Relaxed structures from a DFT study of the reaction In-O + HBr → In-Br + H-O of one molecule with one In-O bond in amorphous In2O3

They can include metastable forms, forms that only their symmetry keeps from distorting, and reference structures, such as a clean host or a free molecule. Many lattices were held, and may come from another functional. Learned potentials proposed many of the starting structures, and made any amorphous part.

A cell of the film with the gas or its products, at a minimum along the reaction's path (1 Br, 1 H, 42 In and 63 O atoms), relaxed in r2SCAN+rVV10:
107
Lattice="11.0114 0.0667 -0.1634 0.0667 11.1429 -0.1316 -0.1634 -0.1316 11.095" pbc="T T T"
O 7.978 2.917 -0.033
In 3.843 9.83 0.04
O 6.406 5.92 0.063
O 0.269 7.872 0.214
O 3.792 0.903 0.286
H 7.718 2.109 0.449
O 1.606 10.319 0.36
In 6.045 3.775 0.494
O 3.942 4.07 0.512
In 9.96 3.241 0.718
Br 9.453 11.118 0.66
O 3.085 8.096 0.868
In 6.588 11.025 0.938
In 7.208 7.928 1.034
O 0.992 2.204 1.218
In 4.361 6.193 1.237
In 10.186 6.53 1.2
In 2.049 4.066 1.511
O 6.244 1.881 1.693
O 10.991 4.716 1.915
In 1.365 8.974 1.93
O 4.738 10.388 1.997
O 2.572 5.91 2.302
O 5.647 7.441 2.318
O 7.378 9.685 2.317
In 4.08 1.242 2.397
O 8.58 7.076 2.473
O 9.666 2.28 2.616
O 5.436 4.706 2.593
O 8.071 4.416 2.786
O 2.9 2.847 3.002
O 0.209 7.529 2.986
In 0.824 1.393 3.17
O 0.166 10.432 3.242
In 9.054 10.414 3.258
In 7.456 2.508 3.415
In 6.841 5.977 3.542
In 4.814 8.93 3.546
In 10.023 4.214 3.72
O 2.659 8.631 3.694
O 2.556 0.337 3.895
In 1.883 6.642 4.135
O 5.313 1.872 4.217
In 4.412 3.781 4.156
In 9.749 7.516 4.383
O 8.113 0.827 4.463
O 0.39 2.724 4.719
O 5.451 7.216 4.883
In 1.419 9.913 4.948
O 2.975 4.991 5.044
O 8.627 9.273 5.021
O 0.134 5.659 5.084
O 5.342 10.179 5.117
O 8.679 3.455 5.2
O 8.121 6.46 5.25
In 3.966 0.728 5.533
O 5.86 4.468 5.674
In 9.799 1.835 5.825
O 0.119 8.441 5.845
In 6.893 0.037 6.068
In 1.502 3.863 6.122
O -0.003 0.06 6.204
O 2.541 7.371 6.246
In 4.255 6.104 6.321
In 6.815 7.858 6.33
O 2.906 2.315 6.385
O 2.734 10.524 6.488
In 8.181 4.832 6.659
In 9.681 9.885 6.897
O 8.521 0.803 7.115
O 5.391 1.148 7.215
In 0.647 6.873 7.265
O 7.344 9.53 7.327
O 0.13 2.685 7.394
In 1.535 1.052 7.53
In 5.723 3.212 7.467
O 9.969 5.446 7.668
O 5.002 7.706 7.668
In 3.255 8.897 7.697
O 1.645 5.018 7.914
O 7.294 6.388 7.949
O 4.567 4.894 7.995
O 7.724 3.335 8.055
O 10.101 8.115 8.146
O 1.68 8.074 8.873
O 1.001 10.98 8.927
O 9.325 10.51 8.985
In 8.449 1.566 9.104
In -0.018 4.005 9.07
O 3.97 10.196 9.125
O 2.545 2.105 9.184
In 5.588 6.373 9.23
In 9.012 6.597 9.175
In 4.614 0.991 9.389
In 7.421 9.635 9.396
In 3.243 4.104 9.5
O 5.234 2.962 9.591
In 0.048 9.367 9.834
O 10.283 2.351 9.895
O 6.691 0.456 10.009
O 3.748 6.198 10.169
In 1.816 6.794 10.511
O 8.272 8.007 10.465
O 1.365 4.694 10.589
O 9.589 5.18 10.604
In 1.497 0.998 10.685
O 5.866 9.129 10.86

A cell of the film after the reaction (1 Br, 1 H, 42 In and 63 O atoms), relaxed in r2SCAN+rVV10:
107
Lattice="11.0114 0.0667 -0.1634 0.0667 11.1429 -0.1316 -0.1634 -0.1316 11.095" pbc="T T T"
O 8.039 3.307 -0.11
O 6.386 5.926 0.069
In 3.881 9.815 0.076
O 0.242 7.845 0.187
O 3.814 0.893 0.308
O 1.633 10.274 0.345
In 6.034 3.707 0.512
O 3.927 4.038 0.521
Br 9.518 11.149 0.607
In 9.931 2.906 0.842
O 3.092 8.069 0.875
In 6.652 11.1 0.925
In 7.205 7.963 1.017
In 10.156 6.447 1.138
In 4.359 6.167 1.24
O 1.004 2.112 1.263
In 2.012 4.031 1.498
O 6.238 1.908 1.723
O 10.904 4.598 1.833
In 1.338 8.938 1.911
O 4.787 10.389 2.02
O 2.556 5.863 2.303
O 5.649 7.457 2.31
O 7.478 9.732 2.253
In 4.109 1.231 2.419
O 8.565 7.042 2.418
O 5.421 4.7 2.608
O 9.657 2.16 2.764
O 8.065 4.39 2.815
O 0.187 7.469 2.931
O 2.878 2.819 3.011
O 0.201 10.425 3.235
In 0.909 1.386 3.261
In 9.094 10.506 3.259
In 7.394 2.529 3.483
In 6.835 5.982 3.512
In 4.774 8.918 3.552
In 10.016 4.207 3.72
O 2.633 8.604 3.679
O 2.606 0.298 3.929
In 1.858 6.621 4.121
O 5.291 1.879 4.247
In 4.376 3.786 4.166
In 9.723 7.536 4.326
O 8.054 0.833 4.491
O 0.397 2.748 4.75
O 5.404 7.196 4.873
O 8.641 9.307 4.985
In 1.428 9.886 4.958
O 2.945 4.985 5.063
O 0.111 5.655 5.054
O 5.323 10.144 5.145
O 8.671 3.463 5.214
O 8.094 6.493 5.219
In 3.962 0.717 5.575
O 5.85 4.45 5.676
In 9.784 1.853 5.846
O 0.112 8.427 5.794
In 6.876 0.027 6.07
O -0.011 0.075 6.181
In 1.479 3.873 6.17
O 2.529 7.379 6.243
In 4.228 6.099 6.332
In 6.76 7.865 6.308
O 2.875 2.305 6.396
O 2.713 10.518 6.512
In 8.167 4.859 6.638
In 9.668 9.903 6.867
O 8.5 0.817 7.121
O 5.386 1.144 7.227
In 0.642 6.878 7.238
O 7.333 9.521 7.307
O 0.1 2.695 7.441
In 1.509 1.059 7.545
In 5.731 3.212 7.473
O 9.967 5.479 7.613
O 4.981 7.697 7.682
In 3.246 8.897 7.718
O 1.627 5.027 7.945
O 7.265 6.395 7.912
O 4.552 4.88 7.993
O 7.73 3.362 8.059
O 10.121 8.157 8.089
O 1.67 8.067 8.87
O 0.99 10.983 8.935
O 9.316 10.506 8.957
In 8.436 1.58 9.111
In -0.095 4.041 9.115
In 8.999 6.694 9.084
O 3.971 10.194 9.145
O 2.55 2.086 9.199
In 5.582 6.344 9.233
In 4.606 0.99 9.394
In 7.395 9.673 9.37
In 3.222 4.092 9.507
O 5.228 2.958 9.59
In 0.043 9.365 9.82
O 10.255 2.344 9.928
O 6.714 0.512 10.007
O 3.733 6.169 10.168
O 8.239 8.047 10.421
O 9.52 5.242 10.459
In 1.812 6.787 10.504
H 8.202 4.031 10.59
O 1.337 4.688 10.604
In 1.538 0.957 10.704
O 5.877 9.199 10.87
